First-principles data

Task: estimate the DFT (r2SCAN) result for InSc₂Sb (space group I4̄m2).
Answer: real part of the dielectric function at 633 nm 3.5 and optical dielectric constant (imaginary part, 633 nm) 22

Task: estimate the r2SCAN+rVV10 result for UNd₂Rb₂S₆ (space group C2/m).
Answer: net magnetisation without the 4f contribution 0.00 μB per formula unit